First-principles data

| compound | symmetry | case | theory | remark | result |
|---|---|---|---|---|---|
| extra titanium atom in porous organosilicate glass (SiCOH) with a 2:3 methyl-to-Si ratio | - | net charge +1, Fermi energy at midgap, cell average over ground-state sites | PBEsol on r²SCAN geometries | not checked against measurements; the glass is a bond-switching model | solution energy with respect to elemental bulk Ti 1.96 eV; solution energy with a gas-phase Ti atom as reference -3.86 eV |
| Al3Sc | Pm-3m | free-standing 1.3 nm thick (110) film, 9 atomic layers, both faces Al-terminated, with 4.2 N atoms/nm² adsorbed in an ordered layer on the top face, 300 K, current along [001], by projection on atomic spheres | r2SCAN | - | fraction of the ballistic conductance carried by layer 6 from the top (Al/Sc) 18.3 %; proportion of the total ballistic conductance G_bal in atomic plane 7 from the top (a plane of aluminum) 5.0 %; fraction of the ballistic conductance carried by layer 8 from the top (Al/Sc) 21.4 %; proportion of the total ballistic conductance G_bal in atomic plane 9 from the top (a plane of aluminum) 7.4 % |